First-principles data

Task: estimate the LAK on r²SCAN geometries result for an In atom (bonded to 6 O at 2.14 to 2.25 Å) in amorphous In-Ga-Zn oxide (In:Ga:Zn = 5:1:3) (defect-free, quenched sample 6) (remark: such values missed their lab check, which had only other elements; a learned potential made the glass).
Answer: quadrupole coupling C_Q of ¹¹⁵In 166 MHz

Task: estimate the LAK on r²SCAN geometries result for an In atom (bonded to 6 O; 2.88 Å from the defect) at interstitial H (charge +1; as a hydroxyl; nearest metals Zn at 2.4 Å, Zn at 2.6 Å, In at 2.7 Å, In at 2.9 Å and In at 2.9 Å) in amorphous indium zinc oxide with an atomic In:Zn ratio of 2:1 (remark: such values missed their lab check, which had only other elements; a learned potential made the glass).
Answer: quadrupole coupling C_Q of ¹¹⁵In -229 MHz

Task: estimate the LAK on r²SCAN geometries result for an In atom (bonded to 5 O; to 6 O without the defect; 2.32 Å from the defect) at an O vacancy (charge +2; the missing O was bonded to 2 In and 2 Zn; nearest metals Zn at 2.1 Å, Zn at 2.2 Å, In at 2.3 Å, In at 2.8 Å and In at 3.3 Å) in amorphous indium zinc oxide with an atomic In:Zn ratio of 1:1 (remark: such values missed their lab check, which had only other elements; a learned potential made the glass).
Answer: quadrupole coupling C_Q of ¹¹⁵In 140 MHz

Q: What does LAK on r²SCAN geometries give for an In atom (with a share of the trapped electrons; neighbours O at 2.19, 2.20, 2.40 and 2.43 Å; nearest metal Zn at 2.85 Å; 1.94 Å from the defect) at an O vacancy (charge 0; the missing O was bonded to 1 In and 3 Zn; nearest metals Zn at 1.5 Å, In at 1.9 Å, Zn at 2.3 Å, Zn at 2.5 Å and Zn at 3.7 Å) in amorphous In-Ga-Zn oxide (In:Ga:Zn = 2:1:2) (remark: such values missed their lab check, which had only other elements; a learned potential made the glass)?
A: The quadrupole coupling C_Q of ¹¹⁵In is -293 MHz and the field-gradient asymmetry η is 0.49.

Q: What does r²SCAN with semicore states give for an In atom (bonded to 5 O at 2.04 to 2.30 Å) in amorphous indium gallium oxide with an atomic In:Ga ratio of 3:1 (sample 8, generated by quenching, no defect introduced) (remark: such values missed their lab check, which had only other elements; a learned potential made the glass)?
A: The quadrupole coupling C_Q of ¹¹⁵In is -342 MHz.

Q: What does HSE06 on r²SCAN geometries give for an In atom (bonded to 5 O; 2.73 Å from the defect) at interstitial H (charge -1; as a hydroxyl; nearest metals In at 2.5 Å, In at 2.6 Å, In at 2.6 Å, In at 2.7 Å and In at 3.0 Å) in In$_2$O$_3$ (amorphous) (remark: such values missed their lab check, which had only other elements; a learned potential made the glass; it may ionize in a larger cell; metals trap two of the electrons, and in HSE06 such forms are almost never as stable as charge +1; includes a lasting rearrangement of the glass)?
A: The quadrupole coupling C_Q of ¹¹⁵In is -221 MHz.

Task: estimate the r²SCAN result for an In atom (neighbours O at 2.05, 2.22, 2.24, 2.38 and 2.42 Å; H at 1.80 Å; nearest metal Zn at 2.86 Å; 1.8 Å from the defect) at interstitial H (charge -1; as H on metal; nearest metals In at 1.8 Å, Ga at 2.4 Å, Ga at 2.9 Å, In at 2.9 Å and Zn at 3.0 Å) in amorphous In-Ga-Zn oxide (In:Ga:Zn = 3:2:1) (remark: such values missed their lab check, which had only other elements; a learned potential made the glass; usually not the lowest form at this charge).
Answer: quadrupole coupling C_Q of ¹¹⁵In -444 MHz and field-gradient asymmetry η 0.42

Task: estimate the r²SCAN result for an In atom (with a share of the trapped electrons; neighbours O at 2.17, 2.22 and 2.22 Å; nearest metal Zn at 3.07 Å; 1.48 Å from the defect) at an O vacancy with one H 2.6 Å away (charge -1; as H on metal; the missing O was bonded to 2 In and 1 Zn; the metals nearest to the vacant site are In at 1.5 Å, In at 1.9 Å, Zn at 3.3 Å, Zn at 3.4 Å and Zn at 3.5 Å) in low-density amorphous InGaZnO$_4$ (5.53 g/cm³) (remark: such values missed their lab check, which had only other elements; a learned potential made the glass; the structure isn't a minimum in HSE06; metals trap two of the electrons, and in HSE06 such forms are almost never as stable as charge +1).
Answer: quadrupole coupling C_Q of ¹¹⁵In -327 MHz and field-gradient asymmetry η 0.21

Task: estimate the HSE06 on r²SCAN geometries result for an In atom (neighbours O at 2.11, 2.14, 2.15, 2.25 and 2.31 Å; H at 1.87 Å; nearest metal In at 2.95 Å; 1.87 Å from the defect) at interstitial H (charge -1; as H on metal; nearest metals In at 1.9 Å, In at 2.2 Å, Ga at 2.9 Å, Zn at 2.9 Å and In at 3.1 Å) in amorphous indium gallium zinc oxide with an atomic ratio of In:Ga:Zn = 10:1:1 (remark: such values missed their lab check, which had only other elements; a learned potential made the glass; usually not the lowest form at this charge; the sign means little, as η is near 1).
Answer: quadrupole coupling C_Q of ¹¹⁵In 233 MHz and field-gradient asymmetry η 0.99

Q: What does r²SCAN give for an In atom (bonded to 6 O; 3.96 Å from the defect) at interstitial H (charge +1; as a hydroxyl; nearest metals Ga at 2.4 Å, In at 2.6 Å, Ga at 2.6 Å, In at 2.9 Å and In at 2.9 Å) in amorphous In-Ga-Zn oxide (In:Ga:Zn = 3:1:1) (remark: such values missed their lab check, which had only other elements; a learned potential made the glass; the sign means little, as η is near 1)?
A: The quadrupole coupling C_Q of ¹¹⁵In is -221 MHz and the field-gradient asymmetry η is 0.93.

Task: estimate the r²SCAN result for an In atom (bonded to 4 O; 3.51 Å from the defect) at two interstitial H from a split H2 (charge 0; as one H on metal and a hydroxyl; the metals nearest to either H are Zn at 1.6 Å, Zn at 2.3 Å, Zn at 2.4 Å, Zn at 2.4 Å and Zn at 2.6 Å) in amorphous In-Zn oxide (In:Zn = 1:3) (remark: such values missed their lab check, which had only other elements; a learned potential made the glass; the sign means little, as η is near 1).
Answer: quadrupole coupling C_Q of ¹¹⁵In 191 MHz and field-gradient asymmetry η 0.92

Task: estimate the LAK on r²SCAN geometries result for an In atom (bonded to 6 O; 3.19 Å from the defect) at interstitial H (charge +1; as a hydroxyl; nearest metals Zn at 2.5 Å, Zn at 2.5 Å, Zn at 2.6 Å, In at 2.7 Å and In at 3.2 Å) in amorphous In-Ga-Zn oxide (In:Ga:Zn = 2:1:3) (remark: such values missed their lab check, which had only other elements; a learned potential made the glass; includes a lasting rearrangement of the glass).
Answer: quadrupole coupling C_Q of ¹¹⁵In 261 MHz

Q: What does r²SCAN give for an In atom (bonded to 5 O; to 4 O without the defect; 3.86 Å from the defect) at an O vacancy (charge 0; the missing O was bonded to 4 In; nearest metals In at 1.8 Å, In at 2.0 Å, In at 2.4 Å, In at 2.7 Å and In at 3.6 Å) in amorphous indium gallium zinc oxide with an atomic ratio of In:Ga:Zn = 4:1:1 (remark: such values missed their lab check, which had only other elements; a learned potential made the glass; it may ionize in a larger cell)?
A: The quadrupole coupling C_Q of ¹¹⁵In is 167 MHz and the field-gradient asymmetry η is 0.78.

Q: What does r²SCAN give for an In atom (bonded to 4 O and 1 H; to 5 O without the defect; 1.86 Å from the defect) at an O vacancy holding two H (charge 0; as two H on metals; the missing O was bonded to 2 In and 1 Zn; nearest metals Zn at 1.8 Å, In at 1.9 Å, In at 2.4 Å, In at 3.1 Å and Zn at 3.6 Å) in amorphous indium zinc oxide with an atomic In:Zn ratio of 1:2 (remark: such values missed their lab check, which had only other elements; a learned potential made the glass)?
A: The quadrupole coupling C_Q of ¹¹⁵In is -97 MHz and the field-gradient asymmetry η is 0.16.

Task: estimate the LAK on r²SCAN geometries result for an In atom (bonded to 4 O; to 5 O without the defect; 3.94 Å from the defect) at interstitial H (charge -1; as H on metal; nearest metals Ga at 1.6 Å, In at 2.2 Å, Zn at 2.6 Å, Zn at 2.7 Å and Ga at 3.6 Å) in amorphous indium gallium zinc oxide with an atomic ratio of In:Ga:Zn = 1:1:2 (remark: such values missed their lab check, which had only other elements; a learned potential made the glass; usually not the lowest form at this charge; includes a lasting rearrangement of the glass).
Answer: quadrupole coupling C_Q of ¹¹⁵In -287 MHz

Q: What does r²SCAN give for an In atom (bonded to 5 O; 2.87 Å from the defect) at an O vacancy with one H 2.6 Å away (charge -1; as H on metal; the missing O was bonded to 2 In and 1 Ga; the metals nearest to the vacant site are In at 1.4 Å, In at 1.9 Å, Ga at 2.2 Å, In at 3.4 Å and In at 3.4 Å) in amorphous indium gallium oxide with an atomic In:Ga ratio of 2:1 (remark: such values missed their lab check, which had only other elements; a learned potential made the glass; metals trap two of the electrons, and in HSE06 such forms are almost never as stable as charge +1)?
A: The quadrupole coupling C_Q of ¹¹⁵In is 289 MHz and the field-gradient asymmetry η is 0.70.

Q: What does r²SCAN give for an In atom (bonded to 5 O; 3.09 Å from the defect) at interstitial H (charge -1; as H on metal; nearest metals Zn at 1.6 Å, Zn at 1.7 Å, In at 3.1 Å, In at 3.4 Å and Zn at 3.4 Å) in amorphous indium gallium zinc oxide with an atomic ratio of In:Ga:Zn = 5:1:6 (remark: such values missed their lab check, which had only other elements; a learned potential made the glass; usually not the lowest form at this charge; includes a lasting rearrangement of the glass)?
A: The quadrupole coupling C_Q of ¹¹⁵In is 402 MHz and the field-gradient asymmetry η is 0.77.

Task: estimate the r²SCAN result for an In atom (with a share of the trapped electrons; neighbours O at 2.16, 2.17, 2.24 and 2.31 Å; nearest metal Ga at 2.94 Å; 1.8 Å from the defect) at an O vacancy holding one H (charge -1; as H on metal; the missing O was bonded to 1 In and 2 Ga; nearest metals In at 1.8 Å, Ga at 1.8 Å, Ga at 2.4 Å, Ga at 3.2 Å and Ga at 3.3 Å) in amorphous indium gallium zinc oxide with an atomic ratio of In:Ga:Zn = 1:4:1 (remark: such values missed their lab check, which had only other elements; a learned potential made the glass; metals trap two of the electrons, and in HSE06 such forms are almost never as stable as charge +1; the sign means little, as η is near 1).
Answer: quadrupole coupling C_Q of ¹¹⁵In 89 MHz and field-gradient asymmetry η 0.93

Task: estimate the LAK on r²SCAN geometries result for an In atom (with a share of the trapped electrons; neighbours O at 2.16, 2.16, 2.26 and 2.54 Å; nearest metal Ga at 2.67 Å; 1.78 Å from the defect) at an O vacancy holding one H (charge -1; as H on metal; the missing O was bonded to 1 In and 2 Ga; nearest metals In at 1.8 Å, Ga at 1.8 Å, Ga at 2.4 Å, Zn at 2.8 Å and In at 2.9 Å) in amorphous In-Ga-Zn oxide (In:Ga:Zn = 2:3:1) (remark: such values missed their lab check, which had only other elements; a learned potential made the glass; metals trap two of the electrons, and in HSE06 such forms are almost never as stable as charge +1).
Answer: quadrupole coupling C_Q of ¹¹⁵In -403 MHz and field-gradient asymmetry η 0.35

Task: estimate the r²SCAN with semicore states result for an In atom (bonded to 6 O at 2.12 to 2.34 Å) (the 2nd highest in coupling of 3 such) in amorphous indium zinc oxide with an atomic In:Zn ratio of 5:1 (sample 4, generated by quenching, no defect introduced) (remark: such values missed their lab check, which had only other elements; a learned potential made the glass; the sign means little, as η is near 1).
Answer: quadrupole coupling C_Q of ¹¹⁵In 144 MHz

Q: What does LAK on r²SCAN geometries give for an In atom (bonded to 4 O and 2 H; to 5 O without the defect; 1.94 Å from the defect) at an O vacancy holding two H (charge 0; as two H on metals; the missing O was bonded to 3 In and 1 Ga; nearest metals In at 1.9 Å, In at 2.1 Å, Ga at 2.4 Å, In at 2.5 Å and In at 3.9 Å) in amorphous indium gallium oxide with an atomic In:Ga ratio of 1:1 (remark: such values missed their lab check, which had only other elements; a learned potential made the glass)?
A: The quadrupole coupling C_Q of ¹¹⁵In is -237 MHz.

Task: estimate the r²SCAN with semicore states result for an In atom (bonded to 6 O at 2.03 to 2.52 Å) in amorphous indium gallium oxide with an atomic In:Ga ratio of 1:2 (sample 7, generated by quenching, no defect introduced) (remark: such values missed their lab check, which had only other elements; a learned potential made the glass).
Answer: quadrupole coupling C_Q of ¹¹⁵In -319 MHz

Task: estimate the r²SCAN result for an In atom (bonded to 5 O; 3.05 Å from the defect) at an O vacancy (charge +2; the missing O was bonded to 2 In and 1 Zn; nearest metals Zn at 2.2 Å, In at 2.6 Å, In at 2.6 Å, Zn at 2.9 Å and In at 3.1 Å) in amorphous In-Ga-Zn oxide (In:Ga:Zn = 3:1:2) (remark: such values missed their lab check, which had only other elements; a learned potential made the glass).
Answer: quadrupole coupling C_Q of ¹¹⁵In 204 MHz and field-gradient asymmetry η 0.45